Compound, System, Functional, Remark, ¹⁷O C_Q [MHz]
low-density amorphous InGaZnO4 (5.24 g/cm³), "O atom (bonded to 2 In, 1 Ga and 1 Zn; to 1 In, 1 Ga and 1 Zn without the defect; 3.97 Å from the defect) at an O vacancy (charge 0; the missing O was bonded to 2 In and 2 Zn; nearest metals In at 2.1 Å, In at 2.1 Å, Zn at 2.5 Å, Zn at 2.6 Å and Ga at 3.7 Å)", LAK on r²SCAN geometries, such values missed their lab check; a learned potential made the glass; includes a lasting rearrangement of the glass, 2.08